First-principles data

AgZn2GaSe4 [I-42m], N on Se's site | DD-RSH-CAM (remark: further charges may be stable) | donor level (+1/0) above E_v 0.29 eV | donor level (+1/0) below E_c 2.09 eV | acceptor level (0/−1) above E_v 0.41 eV | acceptor level (0/−1) below E_c 1.97 eV
Y3AgO6 [P-1], (001) surface, ending in half a plane of Ag over O, from the bulk band edges | HSE06 hybrid DFT | electron affinity χ 4.4 eV
RbSbBrF3(010) surface [P-1], F termination above Sb | r2SCAN meta-GGA | half the trace of the surface stress tensor (tensile positive) 0.4 N/m
monoclinic HfO2 [P21/c], H–Ca complex (H_i–Ca_Hf) | HSE06 hybrid DFT (remark: the host may rearrange around Ca_Hf–H_i(+1)) | metastable donor level (+1/0) above E_v 1.13 eV | metastable donor level (+1/0) below E_c 4.56 eV
MgBeO2 [Pna21], self-trapped hole | r2SCAN meta-GGA | self-trapping energy E_ST 0.82 eV | level energy relative to the VBM (E − E_VBM) 2.89 eV | strain energy of the distorted lattice 2.07 eV | hopping activation energy E_a 0.20 eV
Mo2C [P-31m], dilute Ru solute | r2SCAN meta-GGA (remark: it replaces Mo; with a chemical potential of -0.02 eV for the replaced atom) | ΔH_sol (elemental solute reference) 0.72 eV
Tb3NiSi2(101) surface [Pnma], Tb termination above Tb and TbSi | r2SCAN meta-GGA | work function φ 3.0 eV
Zn3BeO4 [Pmn21], Al on the Be site, optimal growth conditions for forming the defect | r2SCAN with HSE06 band edges | formation energy for E_F in the middle of the band gap -0.88 eV
BaMo3O10 [P21/c] | r2SCAN meta-GGA | ΔH_f -2.4 eV/atom
ZrS [I41md], (101) surface, ending in S over Zr | r2SCAN meta-GGA | mean surface energy γ 1.74 J/m^2 | half the trace of the mean surface stress tensor (tensile positive) 1.4 N/m
VAu2(001) surface [Immm], Au termination above V | r2SCAN meta-GGA | work function φ 4.8 eV
ZnRhF5 [C2/c], Rh antisite on the Zn site, optimal growth conditions for forming the defect | r2SCAN with HSE06 band edges (remark: further charges may be stable) | formation energy at the VBM for charge state +1 -0.75 eV | formation energy at the VBM for charge state 0 1.03 eV
UFe2Si2(001) surface [I4/mmm], half a plane of U termination above Si | r2SCAN meta-GGA | half the trace of the surface stress tensor (tensile positive) 0.1 N/m
trigonal Te [P3121], substitutional Br, optimal growth conditions for forming the defect | r2SCAN+rVV10 with HSE06 band edges | formation energy at the VBM for charge state +1 0.84 eV | formation energy at the VBM for charge state 0 1.29 eV | formation energy at the VBM for charge state -1 1.79 eV
CaPt3O6 [Cmmm], interstitial H, in the growth that favours it most | r2SCAN with HSE06 band edges (remark: further charges may be stable) | formation energy at the VBM for charge state +1 0.39 eV
CuAl2-type Fe2B, Ga in dilute solid solution | r2SCAN meta-GGA (remark: it replaces Fe) | solution enthalpy at the solid solubility limit 0.87 eV | volume change ΔV 1.9 Å³ per solute atom